Calculated properties

r²SCAN run on Li2Zr9C6O6 (C2/m) finished: density = 5.76 g/cm³, energy above competing phases = 69 meV/atom, cohesive energy = 7.09 eV/atom, states at Fermi level = 0.11 per eV per atom
r2SCAN+rVV10 run on SnSc2Ba2Sb (P4/nmm) finished: mean surface energy of the equilibrium shape = 0.58 J/m², share of the equilibrium shape on its main form of face = 48 %, flatness of the equilibrium shape = 2.11, elongation of the equilibrium shape = 1, sphericity of the equilibrium shape = 0.83, formation energy of a 5 nm particle = -0.677 eV per atom
r²SCAN run on alpha-Zr (P63/mmc), dilute Se solute finished: heat of solution of Se on Zr's site = -1.01 eV, heat of solution of Se on Zr's site at saturation = 2.16 eV, change of volume by one atom of Se on Zr's site = -10.6 Å³, binding energy of Se on Zr's site with a vacancy = 0.56 eV
r²SCAN run on CaBaH4 (P-1) finished: volume = 15.2 Å³/atom